Calculations on WPd72Si23 in P1 with PBEsol yield a cell volume per atom of 14.2 Å3/atom.
Calculations on Dy2Cd7 in P-3m1 with r2SCAN yield a cell volume per atom of 22.6 Å3/atom.